DFT (PBE) gives wolframite-type FeVO4 (P2/c) a ΔE_f of -1.8 eV atom⁻¹. Measurements on FeVO4 (P-1) find a formation enthalpy of -277.72 kcal/mol (298 K).
r²SCAN+U gives Cl3 Cs1 Sc1 (P63/mmc, hexagonal) a ΔE_f of -2.3 eV atom⁻¹.
r²SCANh predicts that Na1 O6 Ta1 Yb3 (R-3c, rhombohedral) (ISPIN = 1) has a ΔE_f of -3.1 eV atom⁻¹.
r²SCANh gives Ca8Mg8Ti3Si5O32 (Pm) a ΔE_f of -3.2 eV atom⁻¹.
r²SCAN+rVV10 predicts that Mo1 S2 (R-3m, rhombohedral) has a ΔE_f of -1.0 eV atom⁻¹. In the lab, Mo1 S2 (P63/mmc) shows a formation enthalpy of -275.4 kJ/mol (298 K).
DFT (r2SCAN) predicts that Al1 Cs1 P2 Zn1 (I-4m2, tetragonal) has a ΔE_f of -0.7 eV atom⁻¹.
vdW-DF-cx gives In1 Se2 Sn1 (R3m, rhombohedral) a ΔE_f of -0.4 eV atom⁻¹.
HSEsol gives Sn5S2I6 (C2/m) a ΔE_f of -0.5 eV atom⁻¹.
DFT (r2SCAN) predicts that Co1 K1 N1 (P63/mmc, hexagonal) has a ΔE_f of 0.1 eV atom⁻¹.
DFT (r2SCAN) gives Ta2H (P42/mmc) a ΔE_f of 0.0 eV atom⁻¹. Measurements on Ta2H (phase not stated) find a formation enthalpy of -32.6 kJ/mol, or -0.113 eV/atom (single crystal, 298 K).
DFT (r2SCAN) gives Ca1 O4 S1 (P-6m2, hexagonal) a ΔE_f of -1.8 eV atom⁻¹. Measurements on Ca1 O4 S1 (Cmcm) find a formation enthalpy of -1434.5 kJ/mol, or -2.4779 eV/atom (298 K, anhydrous).
DFT (r2SCAN) predicts that Cu1 Mo1 O6 Pb2 (C2/c, monoclinic) has a ΔE_f of -1.5 eV atom⁻¹.
r²SCANh gives Hf2 In1 Nb1 O8 (P1, triclinic) a ΔE_f of -3.1 eV atom⁻¹.
DFT (r2SCAN) predicts that L12 CoNi3 (Pm-3m) has a ΔE_f of 0.0 eV atom⁻¹.
r²SCAN+rVV10 predicts that Cs5 In1 S4 (I-4, tetragonal) has a ΔE_f of -1.3 eV atom⁻¹.
r²SCAN+rVV10 predicts that Br1 H2 O2 Sc1 (P21/c, monoclinic) has a ΔE_f of -2.1 eV atom⁻¹.
DFT (r2SCAN) gives Li2 Ni1 Pb1 (F-43m, cubic) a ΔE_f of -0.2 eV atom⁻¹.
DFT (r2SCAN) predicts that orthorhombic perovskite CsSrCl3 has a ΔE_f of -2.6 eV atom⁻¹.
DFT (r2SCAN) predicts that B1 Ba1 Cu1 S3 (Pnma, orthorhombic) has a ΔE_f of -1.1 eV atom⁻¹.
DFT (r2SCAN) predicts that Cs3Ag3P2 (R-3m) has a ΔE_f of -0.4 eV atom⁻¹.
DFT (r2SCAN) gives As1 Mn3 (Pm-3n, cubic) a ΔE_f of -0.1 eV atom⁻¹.
r²SCAN+rVV10 predicts that Cs2CuBr2Cl2 (I4/mmm) has a ΔE_f of -1.5 eV atom⁻¹.
r²SCAN+U gives F6 Mn2 Ni1 (P2/m, monoclinic) a ΔE_f of -2.7 eV atom⁻¹.
r²SCAN+U predicts that NaLiV2O4 (Amm2) has a ΔE_f of -2.4 eV atom⁻¹.